Calculated properties

compound & space group & case & functional & remark & surface energy [J/m²] \\
\hline
WMoGe$_2$Si$_2$ & #38 & (010) surface, 4.6 Å film & r2SCAN+SOC & doubtful: it includes the strain energy of another functional's geometry & 1.95 \\